Computed values

PBEsol+D3(BJ) run on BaCaSn (#62), (001) facet, 9.6 Å film finished: ionisation energy = 1.49 eV
r2SCAN+rVV10 run on AgHS (Aem2), sheet, 2 layers finished: ionisation energy = 5.46 eV
r2SCAN+D4 run on Cu2SiS3 (#36), (110) facet, 5.4 Å film finished: ionisation energy = 5.50 eV
r2SCAN meta-GGA run on Cu2HfS3 (P21/m), (010) surface, 9.1 Å film finished: ionisation energy = 5.19 eV
BEEF-vdW run on Zn2SiO4 (zinc silicate) (#121), (101) facet, 12.1 Å film finished: ionisation energy = 7.32 eV
HSE06 hybrid DFT run on LaAuSn (#186), (11-20) facet, 4.8 Å film finished: ionisation energy = 3.65 eV
HSE06 hybrid DFT run on Ba2HgSb2 (#36), (100) facet, 4.9 Å film finished: ionisation energy = 3.03 eV
r2SCAN+D3(BJ)-ATM run on ordered W0.4Mo0.6S0.4Se1.6 (#8), free-standing 2D crystal, 1 layer finished: ionisation energy = 5.55 eV
r2SCAN+rVV10 run on La2CrO6 (#15), (001) facet, 4.0 Å film finished: ionisation energy = 5.55 eV
r2SCAN meta-GGA run on AuGaSe2 (#33), (010) facet, 4.3 Å film finished: ionisation energy = 5.97 eV
rVV10 run on BiSb2GaSe6 (Cm), sheet, 1 layer (remark: doubtful) finished: ionisation energy = 5.60 eV
HSE06 hybrid DFT run on Rb2LiVS4 (#70), (010) facet, 6.5 Å film finished: ionisation energy = 5.59 eV
rVV10 run on ordered AgAlS0.5Se1.5 (#5), (100) facet, 5.4 Å film finished: ionisation energy = 6.12 eV
r2SCAN meta-GGA run on BeCd2ZnS4 (#160), (11-20) facet, 3.8 Å film finished: ionisation energy = 6.55 eV
HSE06 hybrid DFT run on Al4P3As (P3m1), (11-20) surface, 5.8 Å film finished: ionisation energy = 6.15 eV
DFT (PBEsol) run on CuTa2O6 (copper(II) tantalate) (#2), (100) facet, 7.3 Å film (remark: not the ground state) finished: ionisation energy = 5.74 eV
HISS+SOC run on ordered In0.2Ga0.8As0.2Sb0.8 (#44), (100) facet, 8.7 Å film finished: ionisation energy = 5.17 eV
HSE12 run on ullmannite-type IrSbSe, (001) facet, 9.3 Å film finished: ionisation energy = 5.36 eV
DFT-LDA run on CuP2BiSe6 (R-3), sheet, 1 layer (remark: doubtful) finished: ionisation energy = 5.98 eV
HSE06 hybrid DFT run on Ba2CuP2O8 (C2/m), (001) surface, 19.8 Å film (remark: not the ground state) finished: ionisation energy = 6.67 eV
HISS run on CoAlCl6, neutral missing aluminum atom in a sheet, 32-atom cell (remark: doubtful: the cells may be in different spin or electronic states, so their differences needn't come from the stated change) finished: ionisation energy = 8.37 eV
HISS run on ZnAlPS (R3m), (11-20) surface, 5.7 Å film finished: ionisation energy = 6.41 eV
BEEF-vdW run on In2Al2PSb3 (Cm), (010) surface, 8.7 Å film finished: ionisation energy = 5.16 eV
r2SCAN meta-GGA run on ordered In0.25Al0.75Sb (#160), (11-20) facet, 6.6 Å film finished: ionisation energy = 5.08 eV